DFT results

- polar Pca2₁ phase of ZrO$_2$ with 6.25 cat.% La and 6.25 cat.% Nb, (001) film, +2% biaxial strain, one Zr$_{28}$La$_2$Nb$_2$O$_{64}$ SQS: r2SCAN+rVV10 effective coordination number of La 6.9, mean bond length at La sites 2.399 angstrom, effective coordination number of Zr 6.4, mean bond length at Zr sites 2.153 angstrom, effective coordination number of Nb 5.6, mean bond length at Nb sites 2.019 angstrom
- La-substituted m-phase ZrO$_2$ (P21/c) with a La cation fraction of 6.25% and a compensating O-vacancy fraction of 1.56%, fully relaxed, single Zr$_{30}$La$_2$O$_{63}$ SQS: r2SCAN+rVV10 effective coordination number of La 6.2, mean bond length at La sites 2.365 angstrom, effective coordination number of Zr 6.6, mean bond length at Zr sites 2.143 angstrom, effective coordination number of O 3.4, mean bond length at O sites 2.149 angstrom
- La-substituted m-phase ZrO$_2$ (P21/c) with a La cation fraction of 6.25% and a compensating O-vacancy fraction of 1.56%, film constrained in plane to the (001) net of the polar phase, biaxially strained by -3%, own lowest-energy orientation, alloy modeled by one Zr$_{30}$La$_2$O$_{63}$ SQS: r2SCAN+rVV10 effective coordination number of La 5.9, mean bond length at La sites 2.343 angstrom, effective coordination number of Zr 6.5, mean bond length at Zr sites 2.116 angstrom, effective coordination number of O 3.3, mean bond length at O sites 2.120 angstrom
- La-substituted m-phase HfO$_2$ (P21/c) with a La cation fraction of 12.5% and a compensating O-vacancy fraction of 3.12%, film constrained in plane to the (111) net of the polar phase, biaxially strained by +2%, own lowest-energy orientation, alloy modeled by one Hf$_{28}$La$_4$O$_{62}$ SQS: r2SCAN+rVV10 effective coordination number of La 6.5, mean bond length at La sites 2.393 angstrom, effective coordination number of Hf 6.4, mean bond length at Hf sites 2.119 angstrom, effective coordination number of O 3.2, mean bond length at O sites 2.130 angstrom
- tetragonal (P42/nmc) Hf$_{0.5}$Zr$_{0.5}$O$_2$:La with La at a cation-site fraction of 6.25% and compensating V_O at an O-site fraction of 1.56%, film constrained in plane to the (111) net of the polar phase, biaxially strained by 0%, own lowest-energy orientation, alloy modeled by one Hf$_{15}$Zr$_{15}$La$_2$O$_{63}$ SQS: r2SCAN+rVV10 (remark: the tetragonal cell is distorted, and is tetragonal only on average) effective coordination number of La 7.1, mean bond length at La sites 2.425 angstrom, effective coordination number of Hf 6.4, mean bond length at Hf sites 2.127 angstrom, effective coordination number of Zr 6.7, mean bond length at Zr sites 2.158 angstrom
- vacancy-compensated P42/nmc ZrO$_2$ with 12.5 cation% La and 3.12% of the O sites empty (dopants filling adjacent cation layers in sequence, layer normal along c of the polar phase), no external stress, supercell composition Zr$_{28}$La$_4$O$_{62}$: r2SCAN+rVV10 (remark: the tetragonal cell is distorted, and is tetragonal only on average) effective coordination number of La 7.3, mean bond length at La sites 2.437 angstrom, effective coordination number of Zr 6.6, mean bond length at Zr sites 2.150 angstrom, effective coordination number of O 3.3, mean bond length at O sites 2.166 angstrom
- tetragonal (P42/nmc) HfO$_2$:La with La at a cation-site fraction of 6.25% and compensating V_O at an O-site fraction of 1.56%, film constrained in plane to the (001) net of the polar phase, biaxially strained by -3%, own lowest-energy orientation, alloy modeled by one Hf$_{30}$La$_2$O$_{63}$ SQS: r2SCAN+rVV10 (remark: the tetragonal cell is distorted, and is tetragonal only on average) effective coordination number of La 8.1, mean bond length at La sites 2.433 angstrom, effective coordination number of Hf 6.7, mean bond length at Hf sites 2.115 angstrom, effective coordination number of O 3.4, mean bond length at O sites 2.124 angstrom